Computed values

* Cs2Pb2Si2O7 in P-3m1: HSE theoretical electronic band gap 4.45 eV
* Cr2Te2I in Pnma: r2SCAN+rVV10 heat of formation -0.47 eV/atom